{"formula": "LiTiSi2O6", "sg": "C2/c", "xc": "r²SCAN+U", "mean spins with what they induce (Ti) [μB]": 1}
{"formula": "Fr3UBr6", "sg": "#14", "xc": "r²SCAN+U", "volume [Å³/atom]": 48.1}
{"formula": "Yb3P6O6N8", "sg": "P-3", "xc": "HSE06", "computed band gap [eV]": 3.15}
{"formula": "Tl2Bi2US6", "sg": "C2/m", "xc": "r²SCAN+rVV10", "electrons per atom (filled shells, Tl 6s)": 1.9, "band centre from the valence band top (filled shells, Tl 6s) [eV]": -4.80, "electrons per atom (filled shells, Tl 6p)": 0.9, "electrons per atom (filled shells, Bi 6s)": 2.0, "band centre from the valence band top (filled shells, Bi 6s) [eV]": -10.49, "electrons per atom (filled shells, Bi 6p)": 2.1}
{"formula": "NiPdO", "sg": "P4/mmm", "xc": "r2SCAN", "states at the Fermi level [per eV per atom]": 0.40}
{"formula": "ScCoB2", "sg": "#62", "xc": "r2SCAN", "unscreened plasma energy of free electrons [eV]": 1.86, "least unscreened plasma energy over polarisations [eV]": 1.53, "lowest plasmon [eV]": 10.72, "sunlight absorbed by an opaque piece [%]": 48, "daylight through a 10 nm film [%]": 25, "width of hyperbolic range [eV]": 0.00}
{"formula": "Au5SiSb", "sg": "P4/mmm", "xc": "r2SCAN", "electrons per atom (filled shells, Au 5d)": 9.7, "band centre from the Fermi level (filled shells, Au 5d) [eV]": -4.88, "electrons per atom (filled shells, Si 3p)": 3.1, "band centre from the Fermi level (filled shells, Si 3p) [eV]": -4.90, "electrons per atom (filled shells, Sb 5s)": 1.9, "band centre from the Fermi level (filled shells, Sb 5s) [eV]": -9.27}
{"formula": "BaY4Si5O17", "sg": "#11", "xc": "r2SCAN", "electron mass (at 6° from [101]) [m_e]": 0.50, "electron mass (along b) [m_e]": 0.51, "electron mass (at 7° from [10−1]) [m_e]": 0.53}
{"formula": "PbTaSe2", "sg": "#187", "xc": "r2SCAN", "electrons per atom (filled shells, Pb 6s)": 1.8, "band centre from the Fermi level (filled shells, Pb 6s) [eV]": -8.31, "electrons per atom (filled shells, Pb 6p)": 2.0, "electrons per atom (filled shells, Ta 5d)": 4.0, "band centre from the Fermi level (filled shells, Ta 5d) [eV]": -2.82, "electrons per atom (filled shells, Se 4p)": 4.4}
{"formula": "Sr2Au4Ge3Bi", "sg": "P-4m2", "xc": "r2SCAN", "colour CIELAB (L*)": 74, "colour CIELAB (a*)": -2, "colour CIELAB (b*)": -3, "colour CIELAB (C*)": 3}
{"formula": "Ruddlesden-Popper Sr2ZrO4", "sg": "#139", "xc": "r2SCAN", "bulk modulus [GPa]": 129}
{"formula": "YZrZn4", "sg": "#47", "xc": "r2SCAN", "elastic constant (C44) [GPa]": 70.7, "elastic constant (C55) [GPa]": 58.7, "elastic constant (C66) [GPa]": 59.6}